At the DFT-r2SCAN level, the Mössbauer hyperfine parameters of 197Au in Li2AuBi (space group No. 216) shows an electric quadrupole splitting at the gold nucleus of 0.00 mm/s.
According to DFT-r2SCAN, the Mössbauer hyperfine parameters of 197Au in Au2AgIn (space group No. 225) has an electric quadrupole splitting at the gold nucleus of 0.00 mm/s.
At the DFT-r2SCAN level, the Mössbauer hyperfine parameters of 197Au in MnAgAuAl (space group No. 216) shows an electric quadrupole splitting at the gold nucleus of 0.00 mm/s.
According to r²SCAN+rVV10, the Mössbauer hyperfine parameters of 197Au in SrAu2Bi (space group No. 225) has an electric quadrupole splitting at the gold nucleus of 0.00 mm/s.
At the DFT-r2SCAN level, the Mössbauer hyperfine parameters of 197Au in Ca2AuAs (space group No. 225) shows an electric quadrupole splitting at the gold nucleus of 0.00 mm/s.
At the DFT-r2SCAN level, the Mössbauer hyperfine parameters of 197Au in MgPtAuIn (space group No. 216) shows an electric quadrupole splitting at the gold nucleus of 0.00 mm/s.
At the DFT-r2SCAN level, the Mössbauer hyperfine parameters of 197Au in Au2AgSn (space group No. 225) shows an electric quadrupole splitting at the gold nucleus of 0.00 mm/s.
According to DFT-r2SCAN, the 197Au Mössbauer spectrum of LaPd4Au (space group F-43m) has an electric quadrupole splitting at the gold nucleus of 0.00 mm/s.
According to DFT-r2SCAN, the Mössbauer hyperfine parameters of 197Au in Y2AuIn (space group No. 225) has an electric quadrupole splitting at the gold nucleus of 0.00 mm/s.
According to DFT-r2SCAN, the Mössbauer hyperfine parameters of 197Au in TaNi4Au (space group No. 216) has an electric quadrupole splitting at the gold nucleus of 0.00 mm/s.
At the r²SCAN+rVV10 level, the Mössbauer hyperfine parameters of 197Au in BaCaAuBi (space group No. 216) shows an electric quadrupole splitting at the gold nucleus of 0.00 mm/s.
At the DFT-r2SCAN level, the Mössbauer hyperfine parameters of 197Au in CuAuSi (space group No. 216) shows an electric quadrupole splitting at the gold nucleus of 0.00 mm/s.
At the DFT-r2SCAN level, the Mössbauer hyperfine parameters of 197Au in RhPdAuSn (space group No. 216) shows an electric quadrupole splitting at the gold nucleus of 0.00 mm/s.
According to DFT-r2SCAN, the Mössbauer hyperfine parameters of 197Au in LaYPdAu (space group No. 216) has an electric quadrupole splitting at the gold nucleus of 0.00 mm/s.